Computed values

CoAsO4 (space group C2/m, No. 12) (under biaxial strain of -1.2% in the (100) plane) was studied in rVV10, where its total energy per atom referenced to zero strain equals 4.490 meV atom⁻¹ and its mean in-plane normal stress in the tension-positive convention equals -5.699 GPa.